## orthorhombic InGaBSb3 (100) surface [Imm2], film 6.2 angstroms in thickness
hybrid DFT (HSE06) results
D(E) averaged from about 0.2 eV below to about 0.2 eV above EF: 0.160 states/eV per atom

## orthorhombic Sr3Ga4 (100) surface [Immm], film 4.3 angstroms in thickness
DFT (r2SCAN) results
D(E) averaged from about 0.2 eV below to about 0.2 eV above EF: 0.466 states/eV per atom

## orthorhombic CaCuIn2 (010) surface [Cmcm], film 16.0 angstroms in thickness
vdW-DF3-opt1 results
D(E) averaged from about 0.2 eV below to about 0.2 eV above EF: 0.349 states/eV per atom

## monoclinic Au4Cu5Zn (110) surface [C2/m], film 11.2 angstroms in thickness
BEEF-vdW results
D(E) averaged from about 0.2 eV below to about 0.2 eV above EF: 0.319 states/eV per atom

## V3CoNi2 [P4/mmm], (110) surface, 5.3 Å film
r²SCAN+rVV10 results
D(E) averaged from about 0.2 eV below to about 0.2 eV above EF: 1.261 states/eV per atom

## tetragonal Ti2TaMo3 (110) surface [P4mm], film 4.4 angstroms in thickness
DFT (PBEsol) results
D(E) averaged from about 0.2 eV below to about 0.2 eV above EF: 1.403 states/eV per atom

## Ti2Pt [I4/mmm], (100) surface, 7.8 Å film
MS-PBEl results
D(E) averaged from about 0.2 eV below to about 0.2 eV above EF: 1.028 states/eV per atom

## monoclinic Ru2Rh3Pt4 (100) surface [C2/m], film 10.9 angstroms in thickness
mBEEF results
D(E) averaged from about 0.2 eV below to about 0.2 eV above EF: 1.380 states/eV per atom

## tetragonal VW8 (100) surface [I4/mmm], film 4.7 angstroms in thickness
DFT (PBEsol) results
D(E) averaged from about 0.2 eV below to about 0.2 eV above EF: 0.903 states/eV per atom

## Ti2PtAgAl2 [P-6m2]
HSE03 results
D(E) averaged from about 0.2 eV below to about 0.2 eV above EF: 0.638 states/eV per atom

## tetragonal V4Cr5 [I4/mmm]
DFT (PBEsol) results
D(E) averaged from about 0.2 eV below to about 0.2 eV above EF: 0.721 states/eV per atom

## orthorhombic SrIrIn2 [Cmcm]
DFT (r2SCAN) results
D(E) averaged from about 0.2 eV below to about 0.2 eV above EF: 0.477 states/eV per atom

## YbAu2Si2, (100) thin film, roughly 11 Å in thickness, outermost Au sites occupied by Pt
SCAN+rVV10 results
remark: doubtful
D(E) averaged from about 0.2 eV below to about 0.2 eV above EF: 0.372 states/eV per atom

## orthorhombic CaMgIn (001) surface [Pnma], film 8.7 angstroms in thickness
hybrid DFT (HSE06) results
D(E) averaged from about 0.2 eV below to about 0.2 eV above EF: 0.743 states/eV per atom

## tetragonal V3Mo2Ru (110) surface [P4/mmm], film 6.4 angstroms in thickness
DFT (PBEsol) results
D(E) averaged from about 0.2 eV below to about 0.2 eV above EF: 1.151 states/eV per atom

## RuPt5 [P4/mmm]
r²SCAN+D3(BJ) results
D(E) averaged from about 0.2 eV below to about 0.2 eV above EF: 1.306 states/eV per atom

## tetragonal CaAu2Si2 (100) surface [I4/mmm], film 8.6 angstroms in thickness
r²SCAN+SOC results
D(E) averaged from about 0.2 eV below to about 0.2 eV above EF: 0.315 states/eV per atom

## orthorhombic HfPd2Cu [Pmmn]
DFT (r2SCAN) results
D(E) averaged from about 0.2 eV below to about 0.2 eV above EF: 0.385 states/eV per atom

## tetragonal Mg4ZnSn3 (110) surface [P4/mmm], film 4.5 angstroms in thickness
r²SCAN+D3(BJ)-ATM results
remark: doubtful
D(E) averaged from about 0.2 eV below to about 0.2 eV above EF: 0.427 states/eV per atom

## Sc4Zn3Si [R-3m], (10-10) surface, 6.7 Å film
hybrid DFT (HSE06) results
D(E) averaged from about 0.2 eV below to about 0.2 eV above EF: 0.581 states/eV per atom

## tetragonal Mn2Au3Al (110) surface [P4mm], film 7.1 angstroms in thickness
DFT (PBEsol) results
D(E) averaged from about 0.2 eV below to about 0.2 eV above EF: 0.428 states/eV per atom
highest spin moment of any atom: 4.038 μ_B

## tetragonal Ca2Pd3 (100) surface [P4/mbm], film 3.5 angstroms in thickness
r²SCAN+rVV10+SOC results
D(E) averaged from about 0.2 eV below to about 0.2 eV above EF: 0.454 states/eV per atom

## rhombohedral W6Ni7 (10-11) surface [R-3m], film 4.0 angstroms in thickness
vdW-DF3-opt1 results
D(E) averaged from about 0.2 eV below to about 0.2 eV above EF: 1.161 states/eV per atom

## tetragonal TiFe2In (110) surface [P4/mmm], film 4.2 angstroms in thickness
DFT (PBEsol) results
remark: doubtful
D(E) averaged from about 0.2 eV below to about 0.2 eV above EF: 0.920 states/eV per atom
spin polarization around the Fermi energy: -23.58 %
highest spin moment of any atom: 1.824 μ_B